Simulation summary

Crystal	Symmetry	Functional	Mean atomic volume [Å3/atom]
MgPb3S4	Pmm2	DFT-PBEsol	24.4